Calculated properties

When C₈H₁₁Cl₂NPtSe in P-1 is calculated with r²SCAN+rVV10, the average partial charge on nitrogen by Bader partitioning is -1.05 e, the average partial charge on hydrogen by Bader partitioning is 0.14 e, the average partial charge on platinum by Bader partitioning is 0.46 e, the average partial charge on carbon by Bader partitioning is -0.04 e, the average partial charge on selenium by Bader partitioning is 0.48 e and the average partial charge on chlorine by Bader partitioning is -0.57 e.

We ran r²SCAN on Pd9PtSn2 in P4/mmm and found that its average partial charge on palladium by Bader partitioning is -0.17 e, its average partial charge on platinum by Bader partitioning is -0.26 e and its average partial charge on tin by Bader partitioning is 0.90 e.

We ran r²SCAN on strontium bismuth ruthenium oxide (Sr₂BiRuO₆) in P2₁/c and found that its bismuth 6s occupation number per atom is 1.7, its centre of gravity of the occupied Bi 6s states with respect to the top of the valence band is -8.62 eV, its bismuth 6p occupation number per atom is 1.3, its centre of gravity of the occupied Bi 6p states with respect to the top of the valence band is -4.76 eV, its ruthenium 4d occupation number per atom is 5.6 and its centre of gravity of the occupied Ru 4d states with respect to the top of the valence band is -4.37 eV.

We ran r²SCAN on the 193Ir Mössbauer spectrum of Ba4FeIr2O10 in Cmc21 and found that its mean isomer shift δ with respect to metallic iridium is -0.38 mm/s.

We ran r²SCAN on Rb2In3 in I4/mmm and found that its elastic constant C11 is 55.4 GPa, its elastic constant C12 is 4.5 GPa, its elastic constant C13 is 6.8 GPa, its elastic constant C33 is 31.4 GPa, its elastic constant C44 is 9.7 GPa and its elastic constant C66 is 7.3 GPa.

When scandium zirconium carbide (Sc₂Zr₃C₄) in C2/m is calculated with r²SCAN, the saturation magnetization is 0.045 T and the spin polarisation P(EF) is -40 %.

When Ca₆PoSe₅ in C2/m is calculated with r²SCAN+rVV10, the electron band mass is 0.40 m_0.

When Cr4Mn in I4/m is calculated with r²SCAN, the cell volume per atom is 13 Å³ per atom.